At the Boltzmann equation in the hybrid HSE06, with Cr's mass set to 27 level, Cr2SiO5 (space group I4_1/amd) (temperature: 600, mass of: Cr, mass: 27.0) shows an average fractional linewidth Γ/ω at T = 600 K from the HSE06 phonon BTE with a fictitious mass for one atomic species of 1.84 %, a proportion of lattice thermal conductivity due to interband phonon tunnelling at 600 K (Boltzmann transport, HSE06, modified mass for one element) of 7.42 %, a proportion of heat-carrying phonon scattering due to 4-phonon interactions at 600 K (Peierls-Boltzmann equation, HSE06 hybrid functional, one element assigned a different mass) of 9.9 % and a Λ_50% of κ_L accumulation (600 K, BTE, HSE06, one element's mass changed) of 21.4 nm.